First-principles data

According to r2SCAN, the Mg-Y-Sc-Pt compound MgYScPt2 (I-4m2) (+1.5% biaxial strain in (001), no Poisson relaxation) has a lowest ω_opt(Γ) (< 0 if imaginary) of 49.61 1/cm. According to SOGGA11-X, zinc-blende magnesium selenide (F-43m) has a calculated E_gap of 5.58 eV. When it is measured, the band gap is 4.0 eV (zincblende).